## amorphous Ga-Zn mixed oxide with a molar Ga-to-Zn ratio of 1:2, Zn atom (bonded to 4 O; 3.97 Å from the defect) at an O vacancy holding one H (charge -1; as H on metal; the missing O was bonded to 4 Zn; nearest metals Zn at 1.6 Å, Zn at 1.8 Å, Zn at 1.9 Å, Zn at 2.1 Å and Zn at 2.9 Å)
HSE06 on r2SCAN geometries results
remark: such values missed their lab check; a learned potential made the glass; it may ionize in a larger cell; metals trap two of the electrons, and in HSE06 such forms are almost never as stable as charge +1
C_Q (e²qQ/h) of ⁶⁷Zn: 22.9 MHz

## a-InGaZnO$_4$ at a low density of 5.24 g/cm³, Zn atom (bonded to 3 O; to 4 O without the defect; 2.53 Å from the defect) at an O vacancy holding one H (charge -1; as H on metal; the missing O was bonded to 1 In and 2 Zn; nearest metals In at 1.7 Å, Zn at 1.8 Å, Zn at 1.9 Å, Zn at 2.5 Å and Zn at 3.2 Å)
LAK on r2SCAN geometries results
remark: such values missed their lab check; a learned potential made the glass; metals trap two of the electrons, and in HSE06 such forms are almost never as stable as charge +1
C_Q (e²qQ/h) of ⁶⁷Zn: 50.8 MHz